Simulation summary

ωB97X-D3(BJ) run on homogeneous gas reaction in which RhHF5 and BH3 swap ligands to yield RhH2F4 and BH2F (remark: a species has a lower, rearranged form; a species is a high-lying quartet, not what would really form) finished: Rh-H bond length in the first product (bond formed by the reaction) = 1.51 angstrom, Mayer bond order of the new Rh-H bond in the first product = 0.87, q_Hirshfeld(Rh) in product 1 = 0.77 e